DFT results

Within HSE06 ΔSCF, a Si atom (bonded to 1 O at 1.67 Å and 3 Si at 2.32 to 2.35 Å; 4.1 Å from the defect's centre; 1.0 Å into the Si from the interface) at a Si vacancy (charge 0; 1.0 Å into the Si from the interface) in a stack of SiO2 on (110) silicon (remark: atoms' shifts narrowly missed their lab check; one small model of the interface; atoms move off their sites; the frozen core made Si's shifts 12% too large in test molecules; not converged with the cell's size) is found to have a Si 2p binding energy shift with respect to the same atom without the defect of -0.03 eV.